{"compound": "Cu2InAlTe4", "space_group": "I-4", "system": "In on Cu's site, site 2c at 0 0.5 0.25", "method": "hybrid DFT (HSE06)", "remark": "further charges may be stable", "(0/+2) transition level above the valence band [eV]": 0.89, "(0/+2) transition level below the conduction band [eV]": 0.66}
{"compound": "Si2ON2", "space_group": "Cmc21", "system": "B on O's site", "method": "r²SCAN with HSE06 band edges", "remark": "further charges may be stable", "(+1/+3) transition level above the valence band [eV]": 0.94, "(+1/+3) transition level below the conduction band [eV]": 5.67, "(0/+1) donor level above the valence band [eV]": 2.40, "(0/+1) donor level below the conduction band [eV]": 4.20}
{"compound": "Ni8Ir", "space_group": "I4/mmm", "system": "(110) face, terminated by 3 Ni, with Ni2Ir beneath", "method": "DFT (r2SCAN)", "surface energy per unit area [J m-2]": 2.5}
{"compound": "boron disulfide (BS2)", "space_group": "P21/c", "system": "substitutional fluorine impurity at the sulfur site (F_{S}), 4e site, x = 0.39, y = 0.74, z = 0.78, in the growth limit that most favours the defect", "method": "r²SCAN+rVV10 with HSE06 band edges", "formation energy at the VBM for charge state 0 [eV]": 1.47, "formation energy at the VBM for charge state -1 [eV]": 3.26}
{"compound": "Sr3Ir2C", "space_group": "C2/c", "system": "(101) face, Sr-terminated, with Ir beneath", "method": "DFT (r2SCAN)", "work function Φ [eV]": 2.6}
{"compound": "α-AgGaO2", "space_group": "R-3m, no. 166", "system": "substitutional neodymium impurity at the silver site", "method": "hybrid DFT (HSE06)", "remark": "further charges may be stable; 4f levels left out", "(+1/+2) double donor level above the valence band [eV]": 1.84, "(+1/+2) double donor level below the conduction band [eV]": 0.18, "(0/+1) donor level above the valence band [eV]": 1.98, "(0/+1) donor level below the conduction band [eV]": 0.04}
{"compound": "TiVO3", "space_group": "R3c", "system": "(10-11) surface, ending in half a plane of O over V, O and Ti, from the bulk band edges", "method": "r²SCAN+U", "valence band maximum below the vacuum level [eV]": 3.3}
{"compound": "YAgTe2", "space_group": "P-421m", "system": "tellurium interstitial (Te_{i})", "method": "hybrid DFT (HSE06)", "(−1/0) acceptor level above the valence band [eV]": 1.30, "(−1/0) acceptor level below the conduction band [eV]": 0.14, "(−2/−1) double acceptor level above the valence band [eV]": 1.33, "(−2/−1) double acceptor level below the conduction band [eV]": 0.12}
{"compound": "Tutton salt Tl2Cu(SeO4)2·6H2O", "system": "(010) face, O-terminated, with H beneath, from the bulk band edges", "method": "hybrid DFT (HSE06)", "valence band maximum below the vacuum level [eV]": 7.5}
{"compound": "Sr4Fe3RuO12", "space_group": "P4/mmm", "system": "(001) surface, ending in Sr2O2 over FeRuO4", "method": "DFT (r2SCAN)", "work function Φ [eV]": 2.7}
{"compound": "BaRuZn2Ga", "space_group": "P4/mmm", "system": "(110) surface, ending in half a plane of Zn over BaRuGa", "method": "DFT (r2SCAN)", "shift of the outer Zn atoms toward the vacuum, relative to the slab midplane [Å]": -0.51}
{"compound": "Sr0.333Ca0.667Ta2O6", "space_group": "Pnma", "system": "randomly substituted solid solution", "method": "hybrid DFT (HSE06)", "calculated band gap with SOC [eV]": 5.03, "calculated band gap bowing parameter [eV]": -0.01}
{"compound": "Cu2HfSe3", "space_group": "C2/m", "system": "copper interstitial (Cu_{i})", "method": "r²SCAN with HSE06 band edges", "(0/+1) donor level above the valence band [eV]": 1.21, "(0/+1) donor level below the conduction band [eV]": 0.06}
{"compound": "aluminum arsenide (AlAs)", "system": "diffusion of interstitial copper, q=+1", "method": "CCSD(T) embedded in RPA+", "remark": "The region's orbitals weren't clearly set apart from the rest in both structures, so the two regions may not be alike", "Em (3D) [eV]": 0.58}
{"compound": "ordered Mg0.25Cd0.75O", "space_group": "Pmmm", "system": "substitutional gadolinium impurity at the cadmium site (Gd_{Cd}), Wyckoff position 2t at (0.5, 0.5, 0.24)", "method": "hybrid DFT (HSE06)", "remark": "further charges may be stable; 4f levels left out", "(0/+1) donor level above the valence band [eV]": 1.29, "(0/+1) donor level below the conduction band [eV]": 0.00}
{"compound": "calcium tantalum oxynitride (CaTaO2N)", "space_group": "Pmc21", "system": "(100) face, CaO-terminated, with N beneath, from the bulk band edges", "method": "hybrid DFT (HSE06)", "valence band maximum below the vacuum level [eV]": 3.5}
{"compound": "m-hafnium oxide", "system": "magnesium–aluminum defect pair (Mg_{Hf}–Al_{Hf})", "method": "DFT (r2SCAN)", "remark": "the host may rearrange around Al_Hf–Mg_Hf(0)", "binding energy (Al_{Hf}[0] + Mg_{Hf}[0] -> (Al_{Hf}-Mg_{Hf})[0], energy cost of separating the pair) [eV]": 1.07}
{"compound": "KLi2BO3", "space_group": "Pnma", "system": "(100) face, K-terminated, with O beneath", "method": "DFT (r2SCAN)", "shift of the outer K atoms toward the vacuum, relative to the slab midplane [Å]": -0.50}
{"compound": "half-Heusler HoPdBi", "system": "(100) face, terminated by half a plane of Pd, with HoBi beneath", "method": "DFT (r2SCAN)", "shift of the outer Pd atoms toward the vacuum, relative to the slab midplane [Å]": -0.42}
{"compound": "LiEuSb", "space_group": "Pnma", "system": "(100) face, terminated by half a plane of Eu, with Li, Sb, Sb, Li, 2 Eu and Li beneath", "method": "r²SCAN+rVV10", "shift of the outer Eu atoms toward the vacuum, relative to the slab midplane [Å]": -0.19}
{"compound": "zinc-blende GaAs", "space_group": "F-43m", "system": "Se on As's site next to Se on As's site", "method": "hybrid DFT (HSE06)", "total magnetic moment in charge state +2 [Bohr magnetons]": 0}
{"compound": "AlVO4", "space_group": "P-1", "system": "Si on V's site, site 2i at 0.2 0.1 0.84", "method": "r²SCAN with HSE06 band edges", "remark": "further charges may be stable", "luminescence band width at 300 K for capture of an electron by the defect with charge 0 [eV]": 0.70}
{"compound": "samarium dihydride (SmH2)", "space_group": "Fm-3m", "system": "neutral samarium-site vacancy (V_{Sm}), under samarium-rich conditions", "method": "DFT (r2SCAN)", "E_f (unrelaxed) [eV]": 4.19}
{"compound": "zinc blende Si0.5Ge0.5", "system": "oxygen–oxygen defect pair (O_{i}–O_{i}), ordered alloy", "method": "hybrid DFT (HSE06)", "remark": "O_i–O_i(+2) can rearrange into a lower defect; the host may rearrange around O_i–O_i(+2); at or just beyond a band edge in HSE06", "(0/+2) transition level above the valence band [eV]": -0.10, "(0/+2) transition level below the conduction band [eV]": 1.19}